First-principles data

We ran r2SCAN+rVV10//rev-vdW-DF2 on SiH2I2* ⟶ SiH2I* + I* on a 6.5 nm⁻² I-precovered, Si-terminated TaSi2(10-12) surface (1.53 nm² surface supercell) (remark: the same calculation in rev-vdW-DF2 missed its lab check on clean surfaces' barriers; the surface itself rearranges; the layer rearranges into a higher form than its reference, and a lower one may exist; the barrier may be far too high, as the path may not begin at the reactant's lowest pose; the search may have missed a lower arrangement of the layer) and found that its reverse activation barrier from the separately adsorbed products is 1.03 eV. When the elementary step SiH4(ads) + Br(ads) → SiH3(ads) + HBr(ads) on tetragonal MoSi2(112) (Si termination) precovered with 6.5 Br nm⁻² (1.24 nm² surface supercell) is calculated with r2SCAN+rVV10//rev-vdW-DF2 (remark: the same calculation in rev-vdW-DF2 missed its lab check on clean surfaces' barriers; the surface itself rearranges; the layer rearranges into a higher form than its reference, and a lower one may exist; the layer has a lower arrangement that the search missed), the reverse activation barrier from the separately adsorbed products is 1.20 eV. When the reaction SiH2I2* → SiH2I* + I* on Ni/Si-terminated NiSi(111) with 1.9 dmap (1-dimethylamino-2-propoxide) per nm² preadsorbed (1.54 nm² cell, dmap: 1-dimethylamino-2-propoxide) is calculated with RPBE//rev-vdW-DF2 (remark: the layer has a lower arrangement that the search missed), the reverse activation barrier from the separately adsorbed products is 2.66 eV and the energy of the transition state relative to the gas-phase reactant is 0.45 eV. We ran optB88-vdW//rev-vdW-DF2 on the transfer of one hydrogen atom from SiH3Cl* to the surface, leaving SiH2Cl*, on CoSi(100) (Co/Si-terminated, 3.4 preadsorbed CO/nm²) (1.17 nm² surface supercell) (remark: the same calculation in rev-vdW-DF2 missed its lab check on clean surfaces' barriers) and found that its reverse activation barrier from the separately adsorbed products is 0.34 eV and its energy of the transition state relative to the gas-phase reactant is -1.26 eV. When the reaction H2* → 2 H* on Ni-terminated δ-Ni2Si(100) (axes b < a < c) precovered with 13.4 Si per nm² (1.05 nm² cell) is calculated with RPBE//rev-vdW-DF2 (remark: the surface itself rearranges), the reverse activation barrier from the separately adsorbed products is 2.11 eV. When the reaction CH3* → CH2* + H* on Si-terminated Mo3Si(110) precovered with 7.4 CH3 per nm² (1.35 nm² cell) is calculated with rev-vdW-DF2 (remark: this method missed its lab check on clean surfaces' barriers; the layer rearranges into a lower form than its reference; the layer has a lower arrangement that the search missed; the barrier may be too high, as the path starts above the reactants' lowest state), the reverse activation barrier from the separately adsorbed products is 0.68 eV. We ran rev-vdW-DF2 on the decomposition of SiHCl3* to SiCl3* + H* over silicon-terminated NiSi2(111) with preadsorbed nickel (15.6 atoms/nm²) (1.15 nm² surface supercell) (remark: this method missed its lab check on clean surfaces' barriers; only an estimate, as no saddle converged; a reactant or product has no intact minimum) and found that its reverse activation barrier from the separately adsorbed products is 0.03 eV, its energy of the transition state relative to the gas-phase reactant is -1.65 eV and its energy of the transition state less that on the clean surface, both relative to the gas is -1.77 eV. We ran optB88-vdW//rev-vdW-DF2 on the reaction AlCl3* → AlCl2* + Cl* on Ir(111) precovered with 4.8 AlCl per nm² (1.03 nm² cell) (remark: the same calculation in rev-vdW-DF2 missed its lab check on clean surfaces' barriers) and found that its reverse activation barrier from the separately adsorbed products is 0.21 eV, its energy of the transition state relative to the gas-phase reactant is -1.85 eV and its energy of the transition state less that on the clean surface, both relative to the gas is -0.16 eV. We ran r2SCAN+rVV10//rev-vdW-DF2 on the dissociation Si3H8* → SiH3SiHSiH3* + H* on the mixed Ru/Si-terminated RuSi(110) surface (CsCl structure) precovered with 3.1 PF3 per nm² (0.97 nm² surface supercell) (remark: the same calculation in rev-vdW-DF2 missed its lab check on clean surfaces' barriers; an adsorbate has partly split; an adsorbed state may be short-lived) and found that its reverse activation barrier from the separately adsorbed products is 0.83 eV. We ran r2SCAN+rVV10//rev-vdW-DF2 on CH3CH2I(ads) → CH3CHI(ads) + H(ads) on acetylacetonate-covered Mo(110) (2.3 ligands/nm²) (1.75 nm² cell, acac: acetylacetonate) (remark: the same calculation in rev-vdW-DF2 missed its lab check on clean surfaces' barriers; an adsorbed state may be short-lived; the layer has a lower arrangement that the search missed) and found that its reverse activation barrier from the separately adsorbed products is 1.13 eV. When *CH3CH2I → *C2H5 + *I on Ru(0001) predosed with fluorine to 11.8 atoms nm⁻² (1.02 nm² surface supercell) is calculated with optB88-vdW//rev-vdW-DF2 (remark: the same calculation in rev-vdW-DF2 missed its lab check on clean surfaces' barriers; the layer rearranges into a higher form than its reference, and a lower one may exist; the barrier may be far too high, as the path may not begin at the reactant's lowest pose; only an estimate, as no saddle converged), the reverse activation barrier from the separately adsorbed products is 1.49 eV. When the transfer of one hydrogen atom from AlH(CH3)2* to the surface, leaving Al(CH3)2*, on F-modified IrAl(110) (Al/Ir-terminated, 9.8 preadsorbed F/nm²) (1.02 nm² surface supercell) is calculated with optB88-vdW//rev-vdW-DF2 (remark: the same calculation in rev-vdW-DF2 missed its lab check on clean surfaces' barriers; the surface itself rearranges; an adsorbed state may be short-lived; the layer has a lower arrangement that the search missed; the saddle has no imaginary mode on a rigid slab; the layer rearranges into a higher form than its reference, and a lower one may exist; the search may have missed a lower arrangement of the layer; may include a further rebuilding of the surface), the reverse activation barrier from the separately adsorbed products is 0.48 eV. We ran optB88-vdW//rev-vdW-DF2 on the reaction Si2H6* + I* → SiH3SiH2* + HI* on Si-terminated NbSi2(10-12) precovered with 5.2 I per nm² (1.53 nm² surface supercell) (remark: the same calculation in rev-vdW-DF2 missed its lab check on clean surfaces' barriers; the layer rearranges into a higher form than its reference, and a lower one may exist; the barrier may be too high, as the path starts above the reactants' lowest state) and found that its reverse activation barrier from the separately adsorbed products is 2.91 eV. We ran rev-vdW-DF2 on the transfer of one chlorine atom from CoCl2* to the surface, leaving CoCl*, on CoAl(110) (Al/Co-terminated, 6.6 preadsorbed CH3/nm²) (0.91 nm² surface supercell) (remark: this method missed its lab check on clean surfaces' barriers) and found that its reverse activation barrier from the separately adsorbed products is 0.88 eV and its energy of the transition state relative to the gas-phase reactant is -1.47 eV. We ran r2SCAN+rVV10//rev-vdW-DF2 on the reaction Si2H6* → SiH3SiH2* + H* on Si-terminated CoSi2(111) precovered with 2.7 Me-amd per nm² (1.49 nm² cell, Me-amd: N,N'-dimethylacetamidinate) (remark: the same calculation in rev-vdW-DF2 missed its lab check on clean surfaces' barriers; the layer rearranges into a lower form than its reference; the layer rearranges into a higher form than its reference, and a lower one may exist; the layer has a lower arrangement that the search missed) and found that its reverse activation barrier from the separately adsorbed products is 1.39 eV. We ran optB88-vdW//rev-vdW-DF2 on the reaction Al(CH3)3* → Al(CH3)2* + CH3* on Al-terminated γ-TiAl(110) precovered with 17.5 F per nm² (1.37 nm² cell) (remark: the same calculation in rev-vdW-DF2 missed its lab check on clean surfaces' barriers; the surface itself rearranges; the layer rearranges into a lower form than its reference; the layer has a lower arrangement that the search missed; the barrier may be too high, as the path starts above the reactants' lowest state; the search may have missed a lower arrangement of the layer; may include a further rebuilding of the surface) and found that its reverse activation barrier from the separately adsorbed products is 1.99 eV.